{"compound": "Al(CH3CH(CH2)CH3)2Cp on the Al-terminated NiAl(100) surface", "method": "optB88-vdW//rev-vdW-DF2", "remark": "the same calculation in rev-vdW-DF2 missed its lab check; a bond is so stretched that an adsorbate may be little more than its pieces; an adsorbate's ring lies on the surface, and has nearly left its metal", "formation energy relative to gas-phase Al(CH3CH(CH2)CH3)2Cp [eV]": -3.08, "formation energy referenced to solid Al and gas-phase CH4 and H2 [eV]": 7.58}
{"compound": "a shorted capacitor of wurtzite Zn0.67Mg0.33O (0001) between Zr-ended ZrB2(0001) electrodes", "system": "8 cation planes thick, ordered alloy with zigzag chains of the rarer cation, AlB2-type ZrB2 strained to fit the film, single domain", "method": "PBEsol on r²SCAN+rVV10 geometries", "remark": "not checked against measurements; an interface reacted; sensitive to the k-mesh; carriers spilled into the film in r2SCAN+rVV10, so barriers and fields reflect a pinned band edge, not the interface", "out-of-plane electric field Ez inside the film (negative if antiparallel to P) [MV/cm]": 4.0}
{"compound": "entrance-channel complex of the gas-phase Mo(OH)Cl4 + H2O → Mo(OH)2Cl3 + HCl protolysis", "system": "doublet", "method": "PW6B95-D3(BJ)//ωB97X-D3(BJ)", "remark": "not checked against measurements", "298 K enthalpy referenced to the isolated reactants [kJ mol⁻¹]": -53.8}
{"compound": "a-InGaZnO4", "system": "Ga atom (bonded to 4 O; 3.64 Å from the defect) at interstitial H (charge -1; as a hydroxyl; nearest metals Ga at 2.6 Å, Ga at 2.7 Å, In at 2.9 Å, Ga at 3.0 Å and Ga at 3.4 Å)", "method": "DFT (r2SCAN)", "remark": "such values missed their lab check; a learned potential made the glass; metals trap two of the electrons, and in HSE06 such forms are almost never as stable as charge +1; includes a lasting rearrangement of the glass", "⁷¹Ga quadrupole coupling C_Q (eQV_zz/h) [MHz]": 17.8, "electric field gradient asymmetry parameter": 0.77}
{"compound": "gas-phase ion-pair formation e⁻ + MoCl3(NCMe) → MoCl2(NCMe)⁺ (rearranged) + Cl⁻ + e⁻", "system": "NCMe: acetonitrile", "method": "CCSD(T)//ωB97X-D3(BJ)", "remark": "not checked against measurements", "thermochemical threshold Eth(0 K) [eV]": 7.00}
{"compound": "SeZn", "system": "Pb_{Zn} defect", "method": "hybrid DFT (HSE06)", "remark": "a further charge may be stable", "highest stable defect charge state [e]": 2, "lowest charge state that is stable [e]": 0.00}
{"compound": "ZrO2(-111) (monoclinic, clean surface)", "system": "surface O atom (bonded to 3 Zr, and to Si of the adsorbate; 0.5 Å below the adsorbate-free surface's top heavy atom) beside intact adsorbed SiH2(NHtBu)2, coverage 0.75 per nm²", "method": "r²SCAN ΔSCF on r²SCAN+rVV10 geometries", "remark": "its lab check passed, but had no case like this", "BE(O 1s) relative to E_vac of the surface prior to adsorption (single-line experimental calibration) [eV]": 535.95, "O 1s BE shift from the substrate signal [eV]": 0.80, "O 1s initial-state shift vs. the substrate line [eV]": 0.39, "final-state (screening) contribution to the O 1s binding energy shift from the substrate line [eV]": 0.41}
{"compound": "zinc-blende GaAs", "space_group": "F-43m", "system": "B on Ga's site next to a vacancy of As, charge 0, spin 1/2, about Cs symmetry, nucleus: As with 4 Ga at 2.44 to 2.50 Å, 6.59 Å from the atom with the most spin, mean of 2 alike", "method": "hybrid DFT (HSE06)", "remark": "this charge is never the stable one; the isotropic part lacks core polarization; in a test radical the isotropic part was over 25% off the all-electron value", "isotropic part of the ⁷⁵As hyperfine interaction [MHz]": 46.1, "⁷⁵As anisotropic hyperfine constant b (A∥ = a + 2b) [MHz]": 1.66}
{"compound": "InN", "system": "substitutional vanadium on the In site, charge +2", "method": "DFT (r2SCAN)", "distance between V and its nearest N neighbour [Å]": 1.85, "k_stretch(V–N) for the nearest N [eV/Å²]": 11.8, "2nd to 4th shortest V–N interatomic distance [Å]": 1.86, "V–N stretching force constant for the 2nd to 4th nearest N atoms [eV/Å²]": 11.1}
{"compound": "a layer of atomic F on the Si-terminated tetragonal WSi2(112) surface", "system": "4.8 F atoms/nm²", "method": "BEEF-vdW on rescaled rev-vdW-DF2 geometries", "remark": "the same calculation in rev-vdW-DF2 missed its lab check on pure metals", "mean E_ads per F from HF(g) with release of ½ H2(g), negative for exothermic adsorption [eV]": -1.71}
{"compound": "the aqueous cleavage of the Si-Si bond of Si(OH)3-Si(GeH3)3 (a cluster model of SiGe) by HF2⁻", "system": "3 further explicit waters, etchant at 1 mol/L, associative path", "method": "LC-ωPBE-D3(BJ)/SMD//B3LYP-D4", "remark": "this method missed its lab check; the vibrations don't confirm a saddle", "Gibbs free energy of TS2 (Si–Si bond cleavage) relative to the separated reactants at 25 °C [kJ mol⁻¹]": 59.6}
{"compound": "HfF4 adsorbed on HfN(100) exposing both Hf and N atoms", "method": "rev-vdW-DF2", "remark": "this method missed its lab check", "adsorption energy E_ads (negative = bound) [eV]": -3.23, "formation energy referenced to solid Hf and gas-phase HF and H2 [eV]": -9.63}